Simulation summary

r2SCAN+rVV10 predicts that C₂₀H₂₀MnN₂O₈ (P1̄) has a C 2p electron count per atom (filled states) of 2.5, a DOS-weighted average of E − E_VBM over occupied C 2p states of -6.43 eV, an O 2p electron count per atom (filled states) of 4.7 and a DOS-weighted average of E − E_VBM over occupied O 2p states of -5.27 eV.